Computed values

compound  space group  theory  effective mass of electrons [m_e]
Cr2(SO4)3  R-3  r2SCAN+U  4.40
Rb3Mo2Br9  P63/mmc, hexagonal  r2SCAN+U+rVV10  2.20